When the (001) surface of orthorhombic titanium oxide (TiO2) (space group Pnma) (13.5 Å film) is calculated with GGA-PBE (remark: doubtful: it includes the strain energy of another functional's geometry), the surface energy is 0.65 J/m2. As measured, TiO2 (rutile, P42/mnm) has a mean surface energy of 2.2 J/m² (anhydrous surface).
We ran GGA-PBE on the (100) surface of orthorhombic gallium aluminum arsenide (GaAl2As3) (space group Imm2) (6.1 Å film) and found that its surface energy is 0.71 J/m2.
We ran PBE+D3(BJ) on the (11-20) surface of trigonal In2BAs3 (space group P3m1) (8.1 Å film) (remark: doubtful: it includes the strain energy of another functional's geometry) and found that its surface energy is 0.33 J/m2.
When the (11-20) surface of Hf4CN3 (space group R-3m) (8.0 Å film) is calculated with PET-MAD-S 1.6 (machine-learned potential), the surface energy is 3.15 J/m2.
We ran r²SCAN on the (001) surface of scheelite-type AgReO4 (5.7 Å film) and found that its surface energy is 0.27 J/m2.
When the (110) surface of tetragonal ordered Mg0.5Cd0.5Te (space group I-42d) (4.6 Å film) is calculated with GGA-PBEsol, the surface energy is 0.28 J/m2.
We ran PET-OMat-S (machine-learned potential) on the (110) surface of tetragonal Ta-Nb-Ru compound Ta2NbRu3 (space group P4/mmm) (6.4 Å film) and found that its surface energy is 2.27 J/m2.
We ran SevenNet-l3i5 (machine-learned potential) on the (0001) surface of alpha-Al2O3 (space group R-3c) (4.3 Å film) and found that its surface energy is 1.64 J/m2. Measurements on Al2O3 (R-3c) find a mean surface energy of 1 J/m² (from equilibrium with liquid nickel, sessile drop).